We ran DD-PBE0 on HSE06 geometries on the boron-manganese pair (B_Ga–Mn_Ga) in wurtzite GaN (space group P6₃mc) (charge -1, spin 5/2, about C1 symmetry, nucleus: Ga with 4 N at 1.91 to 1.96 Å, 3.2 Å from the atom with the most spin) (remark: the isotropic part lacks core polarization) and found that its isotropic hf interaction constant a of ⁶⁹Ga is 8.51 MHz and its ⁶⁹Ga anisotropic hyperfine parameter b (A∥ = a + 2b) is 0.61 MHz.